Computed values

- ordered Cs1.5Na1.5P (space group P3m1): MACE-MPA-0 (machine-learned potential) (remark: without LO-TO splitting) ω_max(Γ) 233 1/cm
- ordered In0.5Ga0.5S (space group P3m1): MACE-MPA-0+D3(BJ) (machine-learned potential) (remark: without LO-TO splitting) ω_max(Γ) 324 1/cm
- Al8P7As (space group Fmm2): GFN1-xTB (tight binding) (remark: without LO-TO splitting) ω_max(Γ) 396 1/cm
- Mn-Fe compound MnFe3 (space group P2/m): PET-OMat-S (machine-learned potential) (remark: without LO-TO splitting) ω_max(Γ) 313 1/cm
- K2PbTa2O7 (potassium lead tantalum oxide) (space group I4/mmm): DFT-PBEsol (remark: without LO-TO splitting) ω_max(Γ) 796 1/cm
- GaBPAs (space group R3m), +1.2% biaxial strain in the (0001) plane: DFT-HSE06 (remark: without LO-TO splitting) ω_max(Γ) 729 1/cm
- Nb3Hf3Ge2Si (space group P-62m): SevenNet-0 (machine-learned potential) (remark: without LO-TO splitting) ω_max(Γ) 399 1/cm
- Al3Y3AgCuZn (space group P-6): PET-OMat-S (machine-learned potential) (remark: without LO-TO splitting) ω_max(Γ) 264 1/cm
- Sr2BiNbO6 (space group C2/m): DFT-PBEsol (remark: without LO-TO splitting) ω_max(Γ) 731 1/cm
- Ti-Mn-Au compound Ti4MnAu3 (space group P4/mmm): MACE-MPA-0 (machine-learned potential) (remark: without LO-TO splitting) ω_max(Γ) 213 1/cm
- PbMnWO6 (lead manganese tungsten oxide) (space group P312): MACE-MPA-0 (machine-learned potential) (remark: without LO-TO splitting) ω_max(Γ) 740 1/cm
- Nb-V-Pb compound NbV2Pb6 (space group C222): PET-OMat-S (machine-learned potential) (remark: without LO-TO splitting) ω_max(Γ) 154 1/cm
- Cd2SiTe4 (space group I-42m): DFT-PBEsol (remark: without LO-TO splitting) ω_max(Γ) 360 1/cm
- Mg3Pb3Se5Te (space group P3m1): PET-OMat-S+D3(BJ) (machine-learned potential) (remark: without LO-TO splitting) ω_max(Γ) 289 1/cm
- Ti-Zn-Al compound Ti5Zn2Al (space group I4/mmm): DFT-HSE06 (remark: without LO-TO splitting) ω_max(Γ) 326 1/cm
- Sc2Fe2Ge3 (scandium iron germanide) (space group Cmcm): PET-OMat-S (machine-learned potential) (remark: without LO-TO splitting) ω_max(Γ) 307 1/cm
- K2Te5 (space group C2/m): DFT (LDA) (remark: without LO-TO splitting) ω_max(Γ) 137 1/cm
- BaZn2Si (space group Cmcm): DFT-PBEsol (remark: without LO-TO splitting) ω_max(Γ) 288 1/cm
- Na2AgCuTe2 (space group P-6m2): SevenNet-0 (machine-learned potential) (remark: without LO-TO splitting) ω_max(Γ) 177 1/cm
- Fe8Co4GaGe3 (iron cobalt gallium germanide) (space group P-43m): SevenNet-l3i5 (machine-learned potential) (remark: without LO-TO splitting) ω_max(Γ) 255 1/cm
- GdSiO (space group R-3m): MACE-MPA-0 (machine-learned potential) (remark: without LO-TO splitting) ω_max(Γ) 418 1/cm
- La-Cu compound LaCu5 (space group F-43m): DFT-r2SCAN (remark: without LO-TO splitting) ω_max(Γ) 264 1/cm
- LuSbO4 (space group I41/amd): DFT-PBEsol (remark: without LO-TO splitting) ω_max(Γ) 808 1/cm
- Bi2Sb2S3 (space group R-3m): PET-OMAD-S+D3(BJ) (machine-learned potential) (remark: without LO-TO splitting) ω_max(Γ) 236 1/cm
- ZrMnRhGe (zirconium manganese rhodium germanide) (space group F-43m): BEEF-vdW (remark: without LO-TO splitting) ω_max(Γ) 220 1/cm
- Th2ZrO6 (thorium zirconium oxide) (space group P-3m1): DFT-PBEsol (remark: without LO-TO splitting) ω_max(Γ) 593 1/cm
- Bi2K6SC4O16 (space group Fd-3): DFT-PBEsol (remark: without LO-TO splitting) ω_max(Γ) 1346 1/cm
- ordered ZnSe0.2Te0.8 (space group I-4): PET-MAD-S 1.6 (machine-learned potential) (remark: without LO-TO splitting) ω_max(Γ) 202 1/cm
- C22F14 (space group C2/m): PET-OMAD-S+D3(BJ) (machine-learned potential) (remark: without LO-TO splitting) ω_max(Γ) 2240 1/cm
- NpPd3 (space group P63/mmc): MACE-MPA-0 (machine-learned potential) (remark: without LO-TO splitting) ω_max(Γ) 172 1/cm
- Ti-Ta-Fe compound Ti2TaFe (space group P4/mmm): MACE-MPA-0 (machine-learned potential) (remark: without LO-TO splitting) ω_max(Γ) 280 1/cm
- Ag2TiTe3 (silver titanium telluride) (space group Cmc21): SevenNet-0 (machine-learned potential) (remark: without LO-TO splitting) ω_max(Γ) 231 1/cm